Calculated properties

GGA-PBE predicts that cubic double perovskite TaBiBa2O6 has a ν_VRH of 0.321, a polycrystalline longitudinal sound velocity of 5.027 km s⁻¹, a polycrystalline shear wave velocity of 2.580 km s⁻¹ and an elastic Debye temperature θD of 339.2 K.